scalar-relativistic ωB97M-V gives a free pair of neutral chromium and rhenium atoms (lowest electronic state found, classical scattering by the repulsive part of the potential, by centre-of-mass energy) (remark: not checked against measurements) a momentum-transfer cross section (at 100 eV) of 3.83 Å², a momentum-transfer cross section (at 300 eV) of 2.57 Å², a momentum-transfer cross section (at 1000 eV) of 1.52 Å² and a momentum-transfer cross section (at 3000 eV) of 0.835 Å².
scalar-relativistic ωB97M-V predicts that a free pair of neutral argon and nickel atoms (lowest electronic state found, classical scattering by the repulsive part of the potential, by centre-of-mass energy) (remark: not checked against measurements) has a momentum-transfer cross section (at 100 eV) of 3.02 Å², a momentum-transfer cross section (at 300 eV) of 1.81 Å², a momentum-transfer cross section (at 1000 eV) of 0.970 Å² and a momentum-transfer cross section (at 3000 eV) of 0.465 Å².
scalar-relativistic CCSD(T) predicts that a free pair of neutral vanadium and lanthanum atoms (lowest electronic state found, classical scattering by the repulsive part of the potential, by centre-of-mass energy) (remark: not checked against measurements; less sure, as one determinant describes the pair poorly) has a momentum-transfer cross section (at 100 eV) of 4.38 Å², a momentum-transfer cross section (at 300 eV) of 2.76 Å², a momentum-transfer cross section (at 1000 eV) of 1.48 Å² and a momentum-transfer cross section (at 3000 eV) of 0.774 Å².
scalar-relativistic CCSD(T) predicts that a free pair of neutral sulfur and osmium atoms (lowest electronic state found, classical scattering by the repulsive part of the potential, by centre-of-mass energy) (remark: not checked against measurements) has a momentum-transfer cross section (at 100 eV) of 3.96 Å², a momentum-transfer cross section (at 300 eV) of 2.53 Å², a momentum-transfer cross section (at 1000 eV) of 1.36 Å² and a momentum-transfer cross section (at 3000 eV) of 0.697 Å².
scalar-relativistic CCSD(T) gives a free pair of neutral fluorine and technetium atoms (lowest electronic state found, classical scattering by the repulsive part of the potential, by centre-of-mass energy) (remark: not checked against measurements) a momentum-transfer cross section (at 100 eV) of 2.66 Å², a momentum-transfer cross section (at 300 eV) of 1.63 Å² and a momentum-transfer cross section (at 1000 eV) of 0.855 Å².
scalar-relativistic LDA gives an isolated pair of neutral N and Ge atoms (lowest electronic state found, classical scattering by the repulsive part of the potential, by centre-of-mass energy) (remark: not checked against measurements) a momentum-transfer cross section (at 100 eV) of 2.27 Å², a momentum-transfer cross section (at 300 eV) of 1.28 Å², a momentum-transfer cross section (at 1000 eV) of 0.605 Å² and a momentum-transfer cross section (at 3000 eV) of 0.266 Å².
scalar-relativistic CCSD(T) predicts that a free pair of neutral lithium and tungsten atoms (lowest electronic state found, classical scattering by the repulsive part of the potential, by centre-of-mass energy) (remark: not checked against measurements; less sure, as one determinant describes the pair poorly) has a momentum-transfer cross section (at 100 eV) of 2.10 Å², a momentum-transfer cross section (at 300 eV) of 1.13 Å², a momentum-transfer cross section (at 1000 eV) of 0.515 Å² and a momentum-transfer cross section (at 3000 eV) of 0.218 Å².
scalar-relativistic ωB97M-V predicts that an isolated pair of neutral Cs and Pt atoms (lowest electronic state found, classical scattering by the repulsive part of the potential, by centre-of-mass energy) (remark: not checked against measurements) has a momentum-transfer cross section (at 100 eV) of 5.73 Å², a momentum-transfer cross section (at 300 eV) of 3.86 Å², a momentum-transfer cross section (at 1000 eV) of 2.28 Å² and a momentum-transfer cross section (at 3000 eV) of 1.28 Å².
scalar-relativistic Hartree-Fock gives a free pair of neutral chlorine and palladium atoms (lowest electronic state found, classical scattering by the repulsive part of the potential, by centre-of-mass energy) (remark: not checked against measurements) a momentum-transfer cross section (at 100 eV) of 3.79 Å², a momentum-transfer cross section (at 300 eV) of 2.36 Å², a momentum-transfer cross section (at 1000 eV) of 1.27 Å² and a momentum-transfer cross section (at 3000 eV) of 0.618 Å².
scalar-relativistic PBE0 gives a free pair of neutral magnesium and copper atoms (lowest electronic state found, classical scattering by the repulsive part of the potential, by centre-of-mass energy) (remark: not checked against measurements) a momentum-transfer cross section (at 100 eV) of 2.81 Å², a momentum-transfer cross section (at 300 eV) of 1.67 Å², a momentum-transfer cross section (at 1000 eV) of 0.799 Å² and a momentum-transfer cross section (at 3000 eV) of 0.367 Å².
scalar-relativistic MP2 gives a free pair of neutral lithium and titanium atoms (lowest electronic state found, classical scattering by the repulsive part of the potential, by centre-of-mass energy) (remark: not checked against measurements) a momentum-transfer cross section (at 100 eV) of 1.60 Å², a momentum-transfer cross section (at 300 eV) of 0.750 Å², a momentum-transfer cross section (at 1000 eV) of 0.293 Å² and a momentum-transfer cross section (at 3000 eV) of 0.103 Å².
scalar-relativistic LDA predicts that a free pair of neutral yttrium and thallium atoms (lowest electronic state found, classical scattering by the repulsive part of the potential, by centre-of-mass energy) (remark: not checked against measurements) has a momentum-transfer cross section (at 100 eV) of 5.57 Å², a momentum-transfer cross section (at 300 eV) of 3.54 Å², a momentum-transfer cross section (at 1000 eV) of 2.03 Å² and a momentum-transfer cross section (at 3000 eV) of 1.12 Å².
scalar-relativistic LDA predicts that an isolated pair of neutral Cs atoms (lowest electronic state found, classical scattering by the repulsive part of the potential, by centre-of-mass energy) (remark: not checked against measurements) has a momentum-transfer cross section (at 100 eV) of 7.08 Å², a momentum-transfer cross section (at 300 eV) of 4.18 Å², a momentum-transfer cross section (at 1000 eV) of 2.21 Å² and a momentum-transfer cross section (at 3000 eV) of 1.15 Å².
scalar-relativistic CCSD(T) gives a free pair of neutral silicon and chlorine atoms (lowest electronic state found, classical scattering by the repulsive part of the potential, by centre-of-mass energy) (remark: not checked against measurements) a momentum-transfer cross section (at 100 eV) of 3.16 Å², a momentum-transfer cross section (at 300 eV) of 1.67 Å², a momentum-transfer cross section (at 1000 eV) of 0.745 Å² and a momentum-transfer cross section (at 3000 eV) of 0.310 Å².
scalar-relativistic r2SCAN gives an isolated pair of neutral Sn and Xe atoms (lowest electronic state found, classical scattering by the repulsive part of the potential, by centre-of-mass energy) (remark: not checked against measurements) a momentum-transfer cross section (at 100 eV) of 6.06 Å², a momentum-transfer cross section (at 300 eV) of 3.78 Å², a momentum-transfer cross section (at 1000 eV) of 2.13 Å² and a momentum-transfer cross section (at 3000 eV) of 1.14 Å².
scalar-relativistic CCSD(T) predicts that the isolated neutral La–La diatomic system (lowest electronic state found, classical scattering by the repulsive part of the potential, by centre-of-mass energy) (remark: not checked against measurements; less sure, as one determinant describes the pair poorly) has a momentum-transfer cross section (at 100 eV) of 6.62 Å² and a momentum-transfer cross section (at 300 eV) of 4.09 Å².